Task: estimate the LAK on r2SCAN geometries result for a Ga atom (bonded to 4 O; to 5 O without the defect; 3.72 Å from the defect) at an O vacancy with one H 3.4 Å away (charge +1; as H on metal; the missing O was bonded to 1 In and 3 Ga; the metals nearest to the vacant site are Ga at 1.8 Å, Ga at 2.0 Å, Ga at 2.2 Å, In at 2.7 Å and Ga at 3.3 Å) in amorphous oxide of In and Ga in the atomic ratio 1:2 (remark: such values missed their lab check; a learned potential made the glass).
Answer: ⁷¹Ga quadrupole coupling constant (C_Q) 12.4 MHz